monoclinic Ni3Pd13Te2 (C2/m, no. 12) was studied in DFT-PBEsol, where its shear modulus of elasticity equals 40 GPa and its Young's modulus of elasticity equals 111 GPa.
tetragonal MnCoSi3 (P-4c2, no. 116) was studied in DFT-r2SCAN, where its shear modulus of elasticity equals 128 GPa and its Young's modulus of elasticity equals 316 GPa.
rhombohedral Ni6MoO9 (R-3, no. 148) was studied in r2SCAN+U, where its shear modulus of elasticity equals 85 GPa and its Young's modulus of elasticity equals 217 GPa.
rhombohedral Na2BaIn4Bi2Sb2 (R-3m, no. 166) was studied in r2SCAN+rVV10, where its shear modulus of elasticity equals 18 GPa and its Young's modulus of elasticity equals 45 GPa.
orthorhombic MnFeB (Cmcm, no. 63) was studied in DFT-r2SCAN, where its shear modulus of elasticity equals 139 GPa and its Young's modulus of elasticity equals 330 GPa.
Y4MnFe3O12 (P21/c) was studied in DFT-r2SCAN, where its shear modulus of elasticity equals 83 GPa and its Young's modulus of elasticity equals 217 GPa.
Within DFT-r2SCAN, monoclinic Ag3(HSeO4)(SeO4) (Cc, no. 9) is found to have a shear modulus of elasticity of 8 GPa and a Young's modulus of elasticity of 22 GPa.
orthorhombic La2Fe3Si4 (Cmcm, no. 63) was studied in DFT-r2SCAN, where its shear modulus of elasticity equals 65 GPa and its Young's modulus of elasticity equals 159 GPa.
cubic V3CoGaN (P213, no. 198) was studied in DFT-r2SCAN, where its shear modulus of elasticity equals 132 GPa and its Young's modulus of elasticity equals 333 GPa.
TeS7 (P21/c) was studied in r2SCAN+rVV10, where its shear modulus of elasticity equals 4 GPa and its Young's modulus of elasticity equals 11 GPa.
Within DFT-r2SCAN, orthorhombic LaY2H6 (Immm, no. 71) is found to have a shear modulus of elasticity of 49 GPa and a Young's modulus of elasticity of 121 GPa.
Within r2SCAN+U, Cu3PdO4 (Pmmm) is found to have a shear modulus of elasticity of 26 GPa and a Young's modulus of elasticity of 75 GPa.
Within r2SCAN+rVV10, orthorhombic HBO2 (P212121, no. 19) is found to have a shear modulus of elasticity of 88 GPa and a Young's modulus of elasticity of 192 GPa.
Within r2SCAN+U, tetragonal Cu2GeO4 (P42/mcm, no. 132) is found to have a shear modulus of elasticity of 31 GPa and a Young's modulus of elasticity of 86 GPa.
tetragonal CrRu4Ga3 (I4/mmm, no. 139) was studied in DFT-PBEsol, where its shear modulus of elasticity equals 96 GPa and its Young's modulus of elasticity equals 255 GPa.
Within DFT-r2SCAN, monoclinic Sc2Br3 (C2/m, no. 12) is found to have a shear modulus of elasticity of 7 GPa and a Young's modulus of elasticity of 18 GPa.
Within DFT-r2SCAN, τ-Co20Al3B6 is found to have a shear modulus of elasticity of 109 GPa and a Young's modulus of elasticity of 280 GPa.
TaMoMn3Si (P63mc) was studied in DFT-r2SCAN, where its shear modulus of elasticity equals 135 GPa and its Young's modulus of elasticity equals 334 GPa.
trigonal Sb2B3N3TeI (P321, no. 150) was studied in r2SCAN+rVV10, where its shear modulus of elasticity equals 29 GPa and its Young's modulus of elasticity equals 73 GPa.
Within DFT-r2SCAN, Mn2NbSi (Fm-3m) is found to have a shear modulus of elasticity of 50 GPa and a Young's modulus of elasticity of 133 GPa.
Within DFT-r2SCAN, Ta2MnFe3 (R-3m) is found to have a shear modulus of elasticity of 116 GPa and a Young's modulus of elasticity of 289 GPa.
Within r2SCAN+rVV10, monoclinic BiS2 (C2/m, no. 12) is found to have a shear modulus of elasticity of 21 GPa and a Young's modulus of elasticity of 52 GPa.
Within r2SCAN+U, monoclinic La2NiIrO6 (P21/c, no. 14) is found to have a shear modulus of elasticity of 55 GPa and a Young's modulus of elasticity of 150 GPa.
Within DFT-r2SCAN, hexagonal Rb3Ba5Ni4Ir4O24 (P-6m2, no. 187) is found to have a shear modulus of elasticity of 41 GPa and a Young's modulus of elasticity of 109 GPa.